First-principles data

1. a shorted capacitor of wurtzite AlN (0001) between Pt(111) electrodes, 8 cation planes thick, fcc Pt strained to fit the film, abrupt single-domain model, with 1/3 N removed and 1/3 O added for each outermost cation at its top interface, polarized toward the top interface, at the interface that the polarization points toward: r²SCAN+rVV10 (remark: not checked against measurements; an electrode reconstructed) areal number density of film Al to electrode Pt contacts 28.0 per nm², smallest interatomic separation between film-side Al and electrode-side Pt 2.40 angstrom, average Al–Pt contact length (Al in the film, Pt in the electrode) 2.62 angstrom